Computed values

Compound & Theory & Remark & Result \\
\hline
MoTe2 on SnS2 & r2SCAN+rVV10 with HSE06 band edges & unreliable, as it has next to no gap & CBO (MoTe$_{2}$ − SnS$_{2}$) 1.16 eV \\
SnS2 on PtSe2 & r2SCAN+rVV10 with HSE06 band edges & - & CBO (SnS$_{2}$ − PtSe$_{2}$) -0.816 eV \\
2D heterostructure MoSeS/WTeS & r2SCAN+rVV10 with HSE06 band edges & - & CBO (MoSeS − WTeS) 0.0356 eV \\
2D heterostructure MoS$_{2}$/BiOBr & r2SCAN+rVV10 with HSE06 band edges & - & CBO (MoS$_{2}$ − BiOBr) 0.829 eV \\
2D heterostructure LaOBr/Bi$_{2}$Se$_{3}$ & r2SCAN+rVV10 with HSE06 band edges & - & CBO (LaOBr − Bi$_{2}$Se$_{3}$) 3.02 eV \\
2D heterostructure Sb$_{2}$Te$_{2}$Se/CdI$_{2}$ & r2SCAN+rVV10 with HSE06 band edges & - & CBO (Sb$_{2}$Te$_{2}$Se − CdI$_{2}$) -0.877 eV \\
2D heterostructure ZrSSe/MoSSe & r2SCAN+rVV10 with HSE06 band edges & - & CBO (ZrSSe − MoSSe) -1.25 eV \\
2D heterostructure CaI$_{2}$/ZrS$_{2}$ & r2SCAN+rVV10 with HSE06 band edges & - & CBO (CaI$_{2}$ − ZrS$_{2}$) 2.60 eV \\
LaOI on HgI2 & r2SCAN+rVV10 with HSE06 band edges & - & CBO (LaOI − HgI$_{2}$) 1.43 eV \\
2D heterostructure GaS/SnS & r2SCAN+rVV10 with HSE06 band edges & - & CBO (GaS − SnS) -0.565 eV \\
2D heterostructure MgI$_{2}$/PbBi$_{2}$Te$_{4}$ & r2SCAN+rVV10 with HSE06 band edges & - & CBO (MgI$_{2}$ − PbBi$_{2}$Te$_{4}$) 2.42 eV \\
2D heterostructure Mo$_{x}$W$_{1-x}$Se$_{2}$ (x = 0.25)/WSi$_{2}$N$_{4}$ & r2SCAN+rVV10 with HSE06 band edges & - & CBO (Mo$_{0.25}$W$_{0.75}$Se$_{2}$ − WSi$_{2}$N$_{4}$) -0.617 eV \\
2D heterostructure WTe$_{2}$/Mo$_{x}$W$_{1-x}$S$_{2}$ (x = 0.25) & r2SCAN+rVV10 with HSE06 band edges & - & CBO (WTe$_{2}$ − Mo$_{0.25}$W$_{0.75}$S$_{2}$) 0.281 eV \\
MoSSe on WTeSe & r2SCAN+rVV10 with HSE06 band edges & - & CBO (MoSSe − WTeSe) 0.249 eV \\
2D heterostructure SnO/HfSSe & r2SCAN+rVV10 with HSE06 band edges & - & CBO (SnO − HfSSe) 2.52 eV \\
PbBi2Te4 on PtS2 & r2SCAN+rVV10 with HSE06 band edges & - & CBO (PbBi$_{2}$Te$_{4}$ − PtS$_{2}$) -0.766 eV \\
2D heterostructure GaSe/Mo$_{x}$W$_{1-x}$Se$_{2}$ (x = 0.75) & r2SCAN+rVV10 with HSE06 band edges & - & CBO (GaSe − Mo$_{0.75}$W$_{0.25}$Se$_{2}$) 0.371 eV \\
Sb2Te2Se on PtTeS & r2SCAN+rVV10 with HSE06 band edges & unreliable, as it has next to no gap & CBO (Sb$_{2}$Te$_{2}$Se − PtTeS) 0.389 eV \\
2D heterostructure PtSSe/MoSe$_{2}$ & r2SCAN+rVV10 with HSE06 band edges & - & CBO (PtSSe − MoSe$_{2}$) -0.0381 eV \\
WTeSe on PtS2 & r2SCAN+rVV10 with HSE06 band edges & - & CBO (WTeSe − PtS$_{2}$) 0.337 eV \\
Mo0.5W0.5Te2 on HfNBr & r2SCAN+rVV10 with HSE06 band edges & - & CBO (Mo$_{0.5}$W$_{0.5}$Te$_{2}$ − HfNBr) 0.454 eV \\
PtSTe on HfNBr & r2SCAN+rVV10 with HSE06 band edges & - & CBO (PtSTe − HfNBr) 0.333 eV \\
2D heterostructure PtSeS/GeSe & r2SCAN+rVV10 with HSE06 band edges & - & CBO (PtSeS − GeSe) -1.14 eV \\
2D heterostructure YOBr/BiClTe & r2SCAN+rVV10 with HSE06 band edges & - & CBO (YOBr − BiClTe) 2.26 eV \\